Q: What does DFT-r2SCAN give for KMgAlH6 (I4/mmm)?
A: The cohesive energy is 2.44 eV/atom.